Relaxed structures from a DFT study of a vacancy of Te next to interstitial H in CdTe (F-43m)

They can include metastable forms and reference structures, such as a clean host or a free molecule. Learned potentials proposed many of the starting structures, and made any amorphous part.

A periodic cell (Cd128HTe127, charge +3), relaxed in DD-r2SCAN (13.3% exact exchange):
256
Lattice="-13.0834 13.0834 13.0834 13.0834 -13.0834 13.0834 13.0834 13.0834 -13.0834" pbc="T T T"
Te 14.719 11.443 -11.397
Cd 13.061 9.79 -9.78
Cd 9.814 13.083 -9.797
Te 8.186 8.183 -8.184
Te 14.717 8.174 -8.168
Te 11.445 11.449 -8.171
Te 8.18 14.715 -8.171
Cd 6.554 6.564 -6.545
Cd 9.814 9.811 -6.539
Cd 6.546 13.074 -6.545
Te 8.195 4.925 -4.922
Te 14.714 4.906 -4.903
Te 4.912 8.181 -4.911
Te 11.449 8.174 -4.911
Te 8.177 11.443 -4.909
Te 4.92 14.703 -4.895
Te 8.202 17.959 -4.883
Te 4.95 21.209 -4.849
Cd 6.589 3.318 -3.274
Cd 19.607 3.275 -3.257
Cd 9.824 6.549 -3.271
Cd 16.355 6.533 -3.278
Cd 6.548 9.813 -3.278
Cd 13.098 9.797 -3.296
Cd 9.799 13.094 -3.296
Cd 6.55 16.331 -3.26
Cd 3.295 6.579 -3.246
Te 11.443 11.442 -1.673
Te 21.251 1.645 -1.622
Te 4.904 4.897 -1.637
Te 11.437 4.893 -1.642
Te 17.983 4.91 -1.627
Te 1.63 8.181 -1.629
Te 8.171 8.169 -1.637
Te 14.714 8.166 -1.641
Te 4.895 11.43 -1.646
Te 1.645 14.704 -1.621
Te 8.189 14.706 -1.613
Te 4.92 17.972 -1.621
Te 1.692 21.209 -1.591
Cd 9.84 9.799 -0.058
Cd 13.077 13.071 -0.083
Cd 6.586 -0.006 0.045
Cd 19.609 0.001 0.012
Cd 16.358 3.247 -0.017
Cd 3.267 3.318 0.049
Cd 9.812 3.259 -0.002
Cd 6.543 6.534 0.002
Cd 13.086 6.513 -0.029
Cd -0.005 6.563 0.014
Cd 3.263 9.813 0.007
Cd -0.005 13.074 0.005
Cd 6.509 13.065 -0.032
Cd 3.281 16.331 0.009
Cd 0.019 -0.011 0.088
Cd 0.009 19.566 0.057
Te 14.718 -1.635 1.635
Te -1.64 1.641 1.644
Te 4.9 1.629 1.624
Te 11.441 1.624 1.629
Te 17.985 1.638 1.642
Te 8.171 4.892 1.63
Te 14.703 4.874 1.613
Te 11.425 8.147 1.617
Te -1.644 8.183 1.645
Te 4.904 8.169 1.63
Te 17.991 8.172 1.645
Te 1.632 11.443 1.636
Te 8.158 11.391 1.617
Te -1.63 14.715 1.639
Te 4.927 14.706 1.648
Te 8.184 17.976 1.643
Te 8.194 -1.652 1.653
Te 21.246 -1.62 1.654
Te 1.619 4.925 1.654
Te 1.658 17.959 1.661
Cd 9.389 13.516 2.848
Cd 13.222 9.685 3.083
Cd 16.393 6.442 3.208
Cd 6.542 -3.269 3.284
Cd 13.083 -3.26 3.269
Cd 19.618 -3.27 3.284
Cd 3.288 0.019 3.303
Cd 9.823 -0.003 3.282
Cd 16.356 -0.01 3.268
Cd 13.086 3.235 3.262
Cd -0.003 3.275 3.287
Cd 6.539 3.259 3.271
Cd 19.639 3.254 3.267
Cd -3.271 6.539 3.271
Cd 3.27 6.549 3.284
Cd 9.809 6.496 3.269
Cd 0.001 9.811 3.273
Cd 6.483 9.799 3.299
Cd -3.256 13.083 3.273
Cd 3.244 13.094 3.258
Cd -0.007 16.341 3.286
Cd 6.501 16.395 3.283
Cd -3.272 19.622 3.272
Cd 3.262 19.631 3.282
Te 8.178 -4.903 4.911
Te 14.727 -4.892 4.899
Te 4.908 -1.639 4.911
Te 11.452 -1.638 4.911
Te 17.988 -1.634 4.909
Te 1.63 1.638 4.91
Te 8.169 1.624 4.9
Te 14.719 1.621 4.905
Te -1.641 4.909 4.909
Te 4.898 4.893 4.896
Te 11.441 4.874 4.9
Te 18.007 4.89 4.918
Te 8.158 8.147 4.885
Te 14.708 8.079 4.875
Te 1.629 8.175 4.908
Te -1.63 11.449 4.904
Te 4.868 11.442 4.902
Te -4.898 14.725 4.902
Te 1.634 14.715 4.914
Te -1.634 17.993 4.901
Te 4.892 18.004 4.927
Te 8.154 14.757 4.972
Te 11.706 11.219 5.165
H 12.792 10.599 6.251
Cd 6.518 -6.504 6.542
Cd 13.075 -6.481 6.534
Cd 3.265 -3.265 6.542
Cd 9.81 -3.26 6.542
Cd 16.357 -3.262 6.546
Cd 0.002 -0.004 6.542
Cd 6.541 -0.005 6.546
Cd 13.086 -0.01 6.545
Cd 9.802 3.235 6.545
Cd 16.382 3.221 6.525
Cd -3.256 3.258 6.535
Cd 3.268 3.267 6.545
Cd 0.002 6.534 6.541
Cd 6.511 6.514 6.545
Cd -3.24 9.79 6.52
Cd -0.001 13.079 6.544
Cd 6.457 13.071 6.536
Cd -3.256 16.359 6.54
Cd 3.253 16.356 6.547
Cd -0.002 19.617 6.544
Cd 13.098 6.415 6.557
Cd -6.485 6.483 6.551
Cd 3.245 9.798 6.557
Cd -6.454 13.073 6.562
Cd 9.624 9.685 6.681
Te 8.135 -8.13 8.21
Te 14.718 -8.121 8.177
Te 4.892 -4.892 8.187
Te 11.44 -4.892 8.186
Te 1.635 -1.633 8.175
Te 8.176 -1.635 8.176
Te 14.719 -1.638 8.179
Te -1.629 1.632 8.176
Te 4.9 1.628 8.172
Te 11.445 1.621 8.178
Te 14.727 4.836 8.186
Te 1.638 4.906 8.173
Te 8.154 4.874 8.162
Te 11.416 8.079 8.167
Te -1.627 8.174 8.176
Te 4.9 8.166 8.173
Te -4.856 11.443 8.179
Te 8.105 11.449 8.193
Te 1.632 11.45 8.178
Te -1.632 14.722 8.173
Te 4.897 14.728 8.186
Te 11.362 14.798 8.262
Cd 13.107 -9.707 9.823
Cd 9.809 -6.51 9.828
Cd 6.547 -3.269 9.805
Cd 13.086 -3.262 9.816
Cd 3.271 -0.005 9.804
Cd 9.808 -0.01 9.815
Cd 16.349 -0.006 9.808
Cd 6.524 3.247 9.817
Cd 13.066 3.221 9.841
Cd 0.005 3.272 9.796
Cd 16.346 6.448 9.805
Cd -3.261 6.548 9.805
Cd 3.263 6.533 9.814
Cd -6.459 9.823 9.804
Cd -0.001 9.818 9.808
Cd 9.717 13.048 9.833
Cd -3.24 13.102 9.831
Cd 3.261 13.078 9.813
Cd 0.003 16.35 9.81
Cd 9.749 6.442 9.852
Cd 6.488 9.776 9.855
Cd -9.388 13.506 10.238
Cd 12.657 9.367 10.266
Te 4.915 -1.628 11.439
Te 11.45 -1.634 11.447
Te 1.643 1.645 11.439
Te 8.182 1.638 11.444
Te -1.616 4.921 11.434
Te 4.914 4.91 11.442
Te 1.644 8.191 11.434
Te -4.919 14.713 11.443
Te 1.63 14.711 11.442
Te 14.668 -11.412 11.483
Te 11.435 -8.159 11.464
Te 8.168 -4.895 11.46
Te 11.459 4.89 11.466
Te -4.898 8.166 11.459
Te 8.186 8.173 11.45
Te -8.143 11.395 11.483
Te -1.632 11.445 11.451
Te 4.897 11.455 11.458
Te 11.417 11.49 11.489
Cd 3.313 -3.308 13.03
Cd -3.26 3.312 13.044
Cd 9.811 -9.806 13.096
Cd 6.548 -6.547 13.081
Cd 9.825 -3.27 13.077
Cd 6.552 0.001 13.068
Cd 3.284 3.275 13.066
Cd 9.808 3.254 13.098
Cd -6.535 6.533 13.091
Cd 6.539 6.536 13.09
Cd 0 6.58 13.061
Cd -3.259 9.814 13.084
Cd 3.263 9.815 13.09
Cd 9.764 9.808 13.139
Cd 0.004 13.079 13.084
Cd -9.822 9.823 13.166
Te 1.65 -1.635 14.648
Te 8.175 -8.177 14.723
Te 8.195 -1.62 14.705
Te 4.919 1.645 14.71
Te -1.57 1.673 14.697
Te 8.18 4.906 14.718
Te 1.667 4.954 14.678
Te -8.167 8.166 14.728
Te -1.631 8.18 14.72
Te 4.917 8.189 14.711
Te 11.453 8.173 14.71
Cd 6.596 -3.276 16.307
Cd 3.291 -0.035 16.26
Cd 0.027 3.401 16.317
Cd -3.286 6.567 16.34
Cd 6.554 3.277 16.354
Cd 3.285 6.573 16.351
Te 1.72 1.715 17.905
Te 8.168 -4.911 17.996
Te 4.947 -1.593 17.959
Te -1.634 4.934 17.992
Te 4.922 4.925 17.978
Cd 3.723 -3.716 19.199
Cd -0.413 0.651 19.213
Cd 3.281 3.376 19.649
Cd -3.309 3.401 19.653
Te 4.941 1.671 21.211

A periodic cell (Cd128HTe127, charge +1), relaxed in DD-r2SCAN (13.3% exact exchange):
256
Lattice="-13.0834 13.0834 13.0834 13.0834 -13.0834 13.0834 13.0834 13.0834 -13.0834" pbc="T T T"
Cd 13.078 13.085 -13.073
Te 11.439 14.72 -11.442
Cd 9.818 13.071 -9.812
Te 14.718 8.174 -8.177
Te 11.446 11.435 -8.178
Te 8.182 14.718 -8.177
Cd 6.573 13.054 -6.573
Cd 13.083 13.08 -6.554
Cd 9.809 9.799 -6.546
Cd 16.358 9.799 -6.535
Te 14.723 4.91 -4.904
Te 21.249 4.893 -4.89
Te 4.93 8.119 -4.882
Te 11.447 8.172 -4.906
Te 8.175 11.436 -4.903
Te 4.934 14.672 -4.878
Te 11.445 14.713 -4.916
Te 8.166 17.991 -4.912
Cd 13.083 3.279 -3.277
Cd 3.261 6.509 -3.254
Cd 9.814 6.539 -3.27
Cd 16.365 6.527 -3.262
Cd 6.542 9.795 -3.27
Cd 13.08 9.825 -3.29
Cd 9.817 13.078 -3.278
Cd 19.618 3.26 -3.248
Cd 3.239 13.055 -3.238
Cd 6.574 16.35 -3.237
Cd 3.266 19.681 -3.226
Te 14.739 8.205 -1.656
Te 1.629 1.636 -1.624
Te 4.91 4.891 -1.62
Te 11.454 4.907 -1.624
Te 17.972 4.879 -1.598
Te 8.182 8.171 -1.63
Te 4.908 11.436 -1.637
Te 11.449 11.447 -1.638
Te 1.634 14.718 -1.629
Te 8.188 14.704 -1.624
Te 4.899 17.991 -1.646
Te 1.615 21.288 -1.614
Te 21.172 1.612 -1.547
Cd 6.537 -0.006 0.008
Cd 16.38 3.193 0.029
Cd 3.267 3.262 0.013
Cd 9.779 3.267 -0.033
Cd 22.873 3.259 0.007
Cd 6.541 6.539 0.002
Cd 19.627 6.533 -0.001
Cd 13.088 6.598 -0.044
Cd 3.265 9.799 -0.003
Cd 9.808 9.819 -0.003
Cd 0 13.071 0.007
Cd 6.533 13.078 0.005
Cd 3.271 16.362 0.007
Cd 6.54 19.623 0
Cd 19.491 0.017 0.134
Te 1.63 -1.631 1.647
Te 4.908 1.629 1.646
Te 11.42 1.589 1.608
Te 1.632 4.91 1.633
Te 8.188 4.907 1.642
Te 14.764 4.96 1.603
Te 4.905 8.172 1.635
Te 11.45 8.184 1.638
Te 1.633 11.435 1.634
Te 8.173 11.447 1.637
Te -1.631 14.72 1.628
Te 4.895 14.713 1.633
Te 11.447 14.713 1.636
Te 1.631 17.993 1.634
Te 8.162 17.975 1.632
Te 4.906 21.256 1.636
Te 14.685 -1.649 1.669
Te 21.231 -1.628 1.653
Te 21.223 4.879 1.653
Te 17.765 1.54 1.861
Cd 12.682 3.684 2.87
Cd 19.597 3.193 3.246
Cd 19.599 -3.272 3.27
Cd 3.27 -0.004 3.284
Cd 9.78 -0.029 3.303
Cd -0.001 3.272 3.268
Cd 6.534 3.279 3.271
Cd 3.267 6.54 3.272
Cd 9.768 6.597 3.276
Cd 16.335 6.631 3.29
Cd -0.007 9.799 3.268
Cd 6.522 9.825 3.268
Cd 13.062 9.864 3.251
Cd -3.262 13.085 3.267
Cd 3.257 13.079 3.272
Cd 9.799 13.093 3.272
Cd 6.528 16.346 3.274
Cd -0.004 16.355 3.271
Cd 3.27 19.623 3.274
Cd -0.004 22.882 3.265
Cd 16.019 -0.073 3.606
Te 8.192 -4.907 4.912
Te 4.908 -1.649 4.908
Te 11.48 -1.649 4.873
Te 17.957 -1.649 4.94
H 14.719 0.556 4.907
Te 1.635 1.641 4.907
Te 8.171 1.635 4.907
Te -1.638 4.909 4.903
Te 4.908 4.909 4.911
Te 18.023 4.96 4.862
Te -4.886 8.205 4.887
Te 1.635 8.174 4.907
Te 8.156 8.205 4.927
Te 14.718 8.252 4.907
Te -1.625 11.452 4.903
Te 4.895 11.451 4.911
Te 11.435 11.465 4.915
Te -4.896 14.719 4.902
Te 1.635 14.724 4.907
Te 8.166 14.719 4.912
Te -1.638 17.993 4.904
Te 4.908 17.993 4.91
Te 11.414 4.96 4.952
Cd 13.418 -0.073 6.207
Cd 6.55 -6.543 6.547
Cd 9.838 -3.271 6.543
Cd 6.535 -0.012 6.542
Cd -3.264 3.279 6.543
Cd 3.271 3.272 6.545
Cd 0.002 6.54 6.542
Cd -6.498 6.597 6.538
Cd 13.101 6.631 6.524
Cd -3.252 9.825 6.546
Cd 3.277 9.798 6.546
Cd -6.529 13.093 6.542
Cd 0.013 13.08 6.542
Cd 6.531 13.085 6.546
Cd -3.258 16.346 6.54
Cd 3.274 16.355 6.543
Cd -6.526 19.593 6.533
Cd 0 19.623 6.539
Cd 16.389 -3.345 6.578
Cd 9.84 3.193 6.568
Cd 6.55 6.527 6.554
Cd 9.802 9.839 6.558
Cd 9.804 16.344 6.557
Cd 16.755 3.684 6.944
Te 11.672 1.54 7.953
Te 14.752 -1.649 8.145
Te 4.917 -4.912 8.188
Te 11.453 -4.923 8.172
Te 1.64 -1.632 8.166
Te 8.205 -1.628 8.161
Te 4.914 1.636 8.172
Te 1.638 4.91 8.18
Te 8.214 4.879 8.16
Te 14.673 4.96 8.211
Te -1.635 8.172 8.179
Te 4.917 8.171 8.188
Te 11.439 8.191 8.186
Te -4.903 11.447 8.177
Te 1.637 11.435 8.179
Te 8.159 11.459 8.199
Te -8.178 14.713 8.178
Te -1.625 14.713 8.181
Te 4.9 14.72 8.186
Te 11.413 14.704 8.212
Te -4.892 17.975 8.182
Cd 9.946 0.017 9.679
Cd 13.068 -9.823 9.821
Cd 9.811 -6.552 9.814
Cd 6.563 -3.264 9.804
Cd 13.082 -3.271 9.787
Cd 3.275 0.001 9.803
Cd 13.057 3.193 9.785
Cd 0.002 3.262 9.8
Cd 6.564 3.259 9.807
Cd -3.271 6.539 9.812
Cd 3.275 6.54 9.822
Cd 9.81 6.533 9.815
Cd -6.539 9.819 9.817
Cd 0.005 9.799 9.817
Cd 6.532 9.819 9.835
Cd 13.067 9.839 9.823
Cd -9.814 13.093 9.826
Cd -3.263 13.078 9.809
Cd 3.27 13.071 9.807
Cd -6.549 16.354 9.806
Cd 9.753 13.099 9.872
Te 8.177 -4.913 11.448
Te 14.713 -4.907 11.433
Te 4.927 -1.625 11.431
Te 11.464 -1.628 11.42
Te 1.64 1.636 11.438
Te 8.265 1.612 11.36
Te -1.64 4.891 11.434
Te 4.922 4.893 11.438
Te 11.465 4.879 11.411
Te -4.912 8.171 11.443
Te 8.176 8.17 11.449
Te -4.918 14.704 11.438
Te 1.636 14.718 11.443
Te 11.431 -8.19 11.459
Te 1.64 8.176 11.464
Te -8.179 11.447 11.452
Te -1.638 11.436 11.45
Te 4.889 11.455 11.477
Te 11.426 11.459 11.466
Cd 6.6 0.016 13.025
Cd 13.078 -6.543 13.075
Cd 9.821 -3.265 13.062
Cd 3.287 -3.245 13.074
Cd 0 0.01 13.071
Cd -3.265 3.271 13.091
Cd 3.285 3.26 13.076
Cd 9.818 3.259 13.061
Cd 0.009 6.509 13.068
Cd 6.542 6.531 13.083
Cd 13.071 6.527 13.075
Cd -9.81 9.825 13.103
Cd -3.271 9.794 13.084
Cd 3.271 9.812 13.11
Cd 9.79 9.819 13.094
Cd 0.031 13.055 13.052
Te 4.915 -4.892 14.711
Te 11.437 -4.912 14.709
Te 1.643 -1.618 14.707
Te 8.194 -1.625 14.698
Te 4.941 1.621 14.685
Te 1.642 4.886 14.715
Te 8.188 4.893 14.703
Te -1.659 8.119 14.696
Te 4.9 8.16 14.725
Te 11.437 8.171 14.709
Te -4.905 11.436 14.717
Cd 9.803 -6.557 16.343
Cd 6.552 -3.245 16.339
Cd 3.286 0.017 16.339
Cd 6.549 3.261 16.34
Cd -0.036 9.738 16.319
Cd 0 3.262 16.355
Cd -3.287 6.509 16.364
Cd 3.265 6.52 16.36
Cd 9.803 6.54 16.35
Cd -6.539 9.799 16.36
Te 4.918 -1.619 17.982
Te 1.635 1.626 17.99
Te -1.641 4.886 17.997
Te 4.911 4.886 17.984
Te 1.635 8.164 17.99
Te 8.161 8.176 17.985
Cd 3.291 -3.22 19.647
Cd -0.016 0.017 19.641
Cd 3.269 3.262 19.625
Cd 0.005 6.521 19.62
Te 4.904 -4.899 21.259
Te 1.626 -1.619 21.273
Te 1.628 4.886 21.266

A periodic cell (Cd128HTe127, charge -1), relaxed in DD-r2SCAN (13.3% exact exchange):
256
Lattice="-13.0834 13.0834 13.0834 13.0834 -13.0834 13.0834 13.0834 13.0834 -13.0834" pbc="T T T"
Te 8.206 8.203 -8.199
Te 11.473 11.45 -8.201
Te 8.199 14.696 -8.199
Cd 9.842 9.827 -6.553
Cd 16.341 9.807 -6.554
Cd 6.557 13.074 -6.555
Cd 6.564 6.59 -6.549
Cd 9.817 16.343 -6.55
Te 8.178 4.935 -4.908
Te 14.718 4.907 -4.906
Te 4.918 8.209 -4.903
Te 11.46 8.18 -4.907
Te 17.977 8.181 -4.905
Te 8.199 11.449 -4.907
Te 4.914 14.692 -4.911
Te 8.175 17.963 -4.907
Cd 6.536 3.301 -3.272
Cd 13.074 3.28 -3.266
Cd 19.657 3.263 -3.265
Cd 16.358 6.532 -3.259
Cd 9.822 6.556 -3.261
Cd 6.562 9.828 -3.255
Cd 13.095 9.807 -3.258
Cd 3.287 13.069 -3.254
Cd 9.841 13.071 -3.26
Cd 6.559 16.314 -3.266
Cd 3.31 19.593 -3.23
Te 4.905 4.943 -1.637
Te 11.443 4.913 -1.618
Te 18.007 4.9 -1.629
Te 1.638 8.209 -1.623
Te 8.201 8.2 -1.612
Te 14.72 8.165 -1.618
Te 11.472 11.446 -1.612
Te 4.945 11.461 -1.596
Te 1.63 14.692 -1.627
Te 8.203 14.695 -1.616
Te 4.927 17.926 -1.613
Cd 3.236 22.902 -0.116
Cd 3.269 3.301 -0.006
Cd 9.787 3.26 -0.01
Cd 16.362 3.259 -0.005
Cd 13.078 6.548 0.04
Cd -0.008 6.591 0.024
Cd 6.548 6.562 0.007
Cd 3.286 9.828 0.021
Cd 9.84 9.821 0.046
Cd 16.333 9.808 0.04
Cd -0.014 13.074 0.016
Cd 3.275 16.314 0.018
Cd 6.531 19.621 -0.01
Cd 6.61 13.063 0.069
Te 4.89 1.631 1.601
Te 11.428 1.612 1.609
Te 18.011 1.612 1.613
Te 1.633 4.935 1.637
Te 8.176 4.912 1.635
Te 14.719 4.879 1.637
Te 21.256 4.902 1.64
Te 1.634 17.962 1.635
Te 4.877 21.287 1.577
Te -1.659 8.203 1.665
Te 4.929 8.2 1.659
Te 11.477 8.204 1.694
Te 17.971 8.18 1.677
Te 1.634 11.449 1.658
Te 8.277 11.475 1.736
Te -1.658 14.696 1.658
Te 4.925 14.695 1.662
Cd 3.244 -0.002 3.235
Cd 9.743 -0.02 3.203
Cd 22.913 -0.013 3.228
Cd -0.006 3.263 3.238
Cd 6.531 3.26 3.246
Cd 3.275 19.631 3.232
Cd 0.021 22.892 3.232
Cd 16.367 -0.01 3.255
Cd 13.078 3.23 3.254
Cd 19.625 3.253 3.27
Cd 9.823 6.538 3.282
Cd 16.336 6.525 3.299
Cd 3.28 6.556 3.28
Cd -0.012 9.827 3.301
Cd 6.587 9.821 3.299
Cd 3.281 13.071 3.3
Cd -0.009 16.343 3.276
Cd 6.566 16.343 3.281
Cd 13.118 9.819 3.387
Cd 9.979 13.048 3.438
Te 8.152 -4.883 4.883
Te 14.715 -4.874 4.894
Te 4.881 -1.638 4.884
Te 11.408 -1.622 4.868
Te 18.03 -1.647 4.865
Te 1.637 1.647 4.892
Te 8.15 1.612 4.887
Te 14.723 1.609 4.898
Te 11.426 4.842 4.885
Te -1.642 4.9 4.888
Te 4.924 4.913 4.902
Te 17.989 4.87 4.907
Te 1.634 8.18 4.919
Te 8.235 8.204 4.936
Te -1.66 11.45 4.932
Te 4.928 11.446 4.931
Te 1.635 14.716 4.919
Te 8.211 14.714 4.922
Te -1.654 17.984 4.9
Te 4.91 17.997 4.889
Te 1.634 21.248 4.889
Te 14.739 8.142 4.953
Te 11.693 11.545 5.152
Cd 6.532 -6.528 6.533
Cd 13.087 -6.507 6.547
Cd 9.791 -3.255 6.526
Cd 16.371 -3.247 6.524
Cd 0.01 0.003 6.53
Cd 6.512 -0.012 6.531
Cd 13.066 -0.015 6.525
Cd 9.795 3.23 6.537
Cd 3.275 3.28 6.532
Cd -0.013 6.532 6.538
Cd 6.58 6.548 6.537
Cd 13.043 6.509 6.502
Cd -3.304 16.347 6.536
Cd 3.28 16.363 6.537
Cd -0.005 19.616 6.53
Cd 16.34 3.259 6.556
Cd 19.597 6.525 6.56
Cd -3.311 9.808 6.563
Cd 3.282 9.807 6.554
Cd 9.928 9.819 6.577
Cd -0.012 13.086 6.552
Cd 6.577 13.082 6.568
Cd 15.695 9.78 7.201
Te 8.175 -8.148 8.179
Te 14.718 -8.143 8.177
Te 11.435 -4.874 8.175
Te 1.635 -1.636 8.177
Te 8.154 -1.634 8.178
Te 14.718 -1.634 8.177
Te -1.624 1.633 8.177
Te 4.893 1.633 8.177
Te 11.439 1.609 8.182
Te 1.635 4.907 8.177
Te 8.178 4.879 8.178
Te 14.718 4.898 8.177
Te 11.493 8.142 8.198
Te 17.943 8.142 8.157
Te -1.653 8.165 8.176
Te 4.923 8.165 8.179
Te -4.956 11.449 8.175
Te 1.635 11.447 8.177
Te 8.226 11.449 8.18
Te -1.651 14.73 8.18
Te 4.921 14.73 8.175
Cd 13.739 9.782 9.157
Cd 13.049 -9.732 9.847
Cd 9.789 -6.493 9.82
Cd 16.349 -6.507 9.808
Cd 6.511 -3.256 9.824
Cd 13.065 -3.247 9.831
Cd 3.26 0.003 9.824
Cd 9.796 -0.01 9.826
Cd -0.006 3.28 9.822
Cd 6.536 3.26 9.821
Cd 13.097 3.259 9.799
Cd -3.311 6.548 9.817
Cd 3.282 6.533 9.817
Cd 9.839 6.525 9.795
Cd -6.658 9.819 9.778
Cd -0.013 9.807 9.8
Cd 6.581 9.808 9.792
Cd -3.307 13.082 9.787
Cd 3.282 13.086 9.802
Cd 9.917 13.011 9.86
Te 11.735 11.302 11.16
Te -8.423 11.545 11.203
Te 11.448 4.87 11.448
Te 14.698 8.141 11.403
Te -4.965 8.204 11.419
Te 1.636 8.181 11.436
Te 8.218 8.18 11.43
Te -1.659 11.446 11.423
Te 4.93 11.45 11.423
Te -4.941 14.714 11.432
Te 1.635 14.716 11.436
Te 8.228 14.694 11.425
Te 14.673 -11.384 11.461
Te 11.418 -8.106 11.478
Te 8.147 -4.88 11.471
Te 4.88 -1.633 11.473
Te 11.406 -1.647 11.49
Te 1.632 1.647 11.463
Te 8.154 1.613 11.47
Te -1.654 4.913 11.453
Te 4.912 4.9 11.466
Cd 10.005 9.855 12.891
Cd -6.709 13.049 12.917
Cd 13.036 13.012 12.978
Cd 9.813 -9.81 13.082
Cd 6.525 -6.526 13.116
Cd 0.025 -0.002 13.119
Cd 6.523 -0.013 13.127
Cd -3.262 3.26 13.108
Cd 3.276 3.263 13.116
Cd 9.811 3.252 13.085
Cd 13.101 6.525 13.056
Cd -0.01 6.556 13.074
Cd 6.573 6.558 13.068
Cd -3.317 9.821 13.055
Cd 3.281 9.827 13.054
Cd -0.011 13.072 13.055
Cd 6.585 13.071 13.066
Cd 9.739 -3.246 13.157
Te 8.286 11.413 14.61
Te -5.008 11.476 14.618
Te 11.471 -11.473 14.668
Te -4.906 4.912 14.72
Te 1.636 4.935 14.717
Te 8.18 4.903 14.715
Te -1.659 8.2 14.695
Te 4.928 8.203 14.689
Te 11.465 8.18 14.678
Te -11.451 11.449 14.67
Te 1.635 11.449 14.697
Te 8.067 -1.67 14.828
Te 1.638 -1.634 14.769
Te -1.62 1.631 14.753
Te 4.883 1.611 14.77
Cd -3.278 6.562 16.348
Cd 3.277 6.59 16.331
Cd 9.828 6.558 16.323
Cd -6.57 9.821 16.309
Cd -0.017 9.828 16.334
Cd 6.614 9.837 16.281
Cd 9.78 -6.526 16.37
Cd 9.768 -0.013 16.373
Cd 0 3.301 16.36
Cd 6.54 3.273 16.356
Cd 6.348 -3.228 16.548
Cd 3.318 -0.072 16.46
Te 8.135 -4.903 18.008
Te 8.125 1.611 18.013
Te 1.681 1.7 17.976
Te -1.635 4.943 17.991
Te 4.935 4.978 17.96
Te 4.618 -1.781 18.278
Cd 6.436 -0.072 19.577
Cd -3.266 3.301 19.626
Cd 3.304 3.351 19.591
Cd 0.31 0.193 19.936
Te 4.919 1.7 21.215
H 1.635 -0.144 21.26
Te -1.649 1.7 21.306
Cd 2.959 0.192 22.584
